First-principles data

Task: estimate the r²SCAN result for the Sc8Ta(001) surface (space group I4/mmm) (9.0 Å thick).
Answer: mean NN distance 2.924 angstrom, film thickness t from the outermost nuclear positions 6.841 angstrom and minimum distance between any two atoms 2.856 angstrom